First-principles data

crystal & symmetry & system & theory & remark & result \\
\hline
InBi2Te4 & R-3m & neutral Bi interstitial, 28-atom cell & r2SCAN+D3(BJ) & - & average DOS within approximately ±0.4 eV of the Fermi level 0.240 states/eV per atom \\
Ti3V & - & (110) film, about 11 Å thick, with Zr for the outermost Ti & hybrid DFT (HSE06) & - & calculated band gap 0.00 eV \\
VWMoRu & F-43m & - & DFT (LDA) & - & average DOS within approximately ±0.4 eV of the Fermi level 1.050 states/eV per atom \\
orthorhombic perovskite yttrium indium oxide(001) slab & - & 10.9 Å thick film & hybrid DFT (HSE06) & - & ionisation energy 6.46 eV \\
UPdSb2 & P4/nmm & neutral antisite palladium on the antimony sublattice (PdSb) (4-fold site), 32-atom supercell, referenced to the pure elements & DFT-PBEsol & - & E_f 0.99 eV \\
FrNa2AsS4(100) slab & I-42m & 14.4 Å thick film & r2SCAN+D3(BJ) & - & surface energy 0.36 J/m^2 \\
AgCu8(10-11) slab & R-3 & 15.1 Å thick film & DFT-PBEsol & - & surface energy 1.91 J/m^2 \\
Hf2Nb2C3 & P-1 & neutral niobium interstitial (Nb_i), 35-atom supercell, referenced to the pure elements & hybrid DFT (HSE06) & doubtful: it includes the strain energy of another functional's geometry & E_f 6.56 eV \\
chalcopyrite silver aluminum disulfide & - & nickel substituting for aluminum (NiAl), 1-in-10 replacement & DFT (r2SCAN) & - & lattice parameter a 5.711 Å; lattice parameter c 10.36 Å; avg. dopant–NN distance (4 neighbors) 2.226 Å; atomic volume change ΔΩ/Ω0 -0.572 % \\
Ag2HfCl6 & - & neutral Ag vacancy in a sheet, 36-atom cell & DFT (r2SCAN) & - & net magnetic moment of the simulation cell (spin only) 1 μB; largest local magnetic moment (spin contribution) 0.101 μB \\
ScCuIn(10-10) slab & P-62m & 19.0 Å thick film & DFT (r2SCAN) & - & work function Φ 3.77 eV \\
Mg2Cd3Se2Te3(010) slab & Cm & 4.5 Å thick film & DFT-PBEsol & - & ionisation energy 5.73 eV \\